Computed values

[r²SCAN] V6PdPt (Pm-3): lightness in the CIE L*a*b* color space = 86, CIELAB a* = -1, CIE b* = 5, chroma C* = 6
[r²SCAN+rVV10] Sc3Te4 (Cmmm): lightness in the CIE L*a*b* color space = 66, CIELAB a* = -4, CIE b* = 6, chroma C* = 7
[r²SCAN] ZnAl7 (Fm-3m): lightness in the CIE L*a*b* color space = 95, CIELAB a* = -1, CIE b* = -1, chroma C* = 2
[r²SCAN] RhPt6Ag (P4/mmm): lightness in the CIE L*a*b* color space = 89, CIELAB a* = 0.00, CIE b* = 3, chroma C* = 3
[r²SCAN] Ba3LaAl8 (R3m): lightness in the CIE L*a*b* color space = 81, CIELAB a* = 0.00, CIE b* = -1, chroma C* = 1
[r²SCAN] ZrAsSe (Immm): lightness in the CIE L*a*b* color space = 72, CIELAB a* = 0.00, CIE b* = 3, chroma C* = 3
[r²SCAN+rVV10] Ba3Zn2As4 (C2/m): lightness in the CIE L*a*b* color space = 69, CIELAB a* = -3, CIE b* = -2, chroma C* = 3
[r²SCAN] LaMg3Rh4 (P4/mmm): lightness in the CIE L*a*b* color space = 79, CIELAB a* = 1, CIE b* = 2, chroma C* = 2